B3LYP-D4/C-PCM gives HCl-induced splitting of SnF3-OSn(OH)3 (SnO2 model cluster) at its Sn–O bond under aqueous conditions (3 further explicit waters, etchant at 1 mol/L, its parts already together, a path on which the metal first binds the new group) (remark: this method missed its lab check; the metal has fewer neighbors than in many solids, so may react far more easily than its film; the metal may hold too few waters; ωB97M-V's barriers on metals are below measured ones; forms with a further bridge, which can be much lower, were left out) an increase in Gibbs energy at 25 °C across the pair of points setting the barrier in ωB97M-V of 67.6 kJ/mol.